Simulation summary

r²SCAN+rVV10 predicts that C₁₅H₁₄N₂O₆ [P1̄, #2] has a distance to the next valence band of 0.05 eV.
r2SCAN gives MnRuAs [P-62m] a mean Bader charge (Mn) of 0.93 e, a mean Bader charge (Ru) of -0.34 e and a mean Bader charge (As) of -0.59 e.
r2SCAN gives NbZnAl₂ [I4̄m2, #119] an electrons per atom (filled shells, Nb 4d) of 4.8, a band centre from the Fermi level (filled shells, Nb 4d) of -1.83 eV, an electrons per atom (filled shells, Zn 3d) of 9.9, a band centre from the Fermi level (filled shells, Zn 3d) of -7.16 eV, an electrons per atom (filled shells, Al 3p) of 2.3 and a band centre from the Fermi level (filled shells, Al 3p) of -3.23 eV.
r2SCAN gives Ag₆Se₂F [C2/m, #12] an absorption of a small sphere in water (400 to 700 nm) of 13 μm²/μm³ and an absorption of a small sphere in water (700 to 1350 nm) of 4.3 μm²/μm³.
HSE06 predicts that BaCl₄ [P1̄, #2] has a computed least direct gap of 4.00 eV and a computed band gap with spin-orbit coupling of 3.94 eV.
r²SCAN+rVV10 predicts that Fr2KErCl6 [Fm-3m] has a nearest neighbours (Er–Cl) of 2.59 Å, a nearest neighbours (K–Cl) of 2.94 Å and a nearest neighbours (Fr–Cl) of 3.91 Å.
r2SCAN gives Nb₆FeAl₂ [P6̄2m, #189] a nearest neighbours (Nb–Fe) of 2.48 Å and a nearest neighbours (Nb–Al) of 2.75 Å.
r2SCAN gives Fe₅NiRh₂ [I4/mmm, #139] a magnetisation of 2.09 T and a spin polarisation at Fermi level of -61 %.